Simulation summary

indium gallium oxide (amorphous, 1 In per 5 Ga), O atom (bonded to 2 In and 2 Ga; 3.90 Å from the defect) at interstitial H (charge +1; as a hydroxyl; nearest metals In at 2.4 Å, Ga at 2.5 Å, In at 2.6 Å, Ga at 3.0 Å and Ga at 3.4 Å) | r²SCAN (remark: such values missed their lab check; a learned potential made the glass) | C_Q (e²qQ/h) of ¹⁷O 2.71 MHz | η$_{Q}$ 0.19
beta-Si3N4 in P63/m, Gd on Si's site | r2SCAN with HSE06 band edges (remark: such peaks were too low in GaN; this method missed its lab check on levels) | peak emission energy E$_{em}$ for electron capture at charge 0 (if radiative) 2.85 eV